First-principles data

r²SCAN+U gives Mg8Mn3O11 (R-3m) an E_f of -2.74 eV atom⁻¹.